Simulation summary

At the DFT-PBE level, GeSiO₄ (C2, monoclinic) (-1.5% uniaxial strain along [100]) shows a conduction-band effective mass of 0.60 m₀. According to DFT (LDA), ZnCO3 (R-3c) (on the lattice of CdCO3) has a conduction-band effective mass of 0.60 m₀. According to DFT-PBEsol, In₂AlP₂Sb (Imm2, orthorhombic) (remark: doubtful: the gap is so narrow that the bands may be inverted) has a conduction-band effective mass of 0.05 m₀. According to DFT (r2SCAN), Pb₂WTeO₈ (I4̄, tetragonal) has a conduction-band effective mass of 1.38 m₀.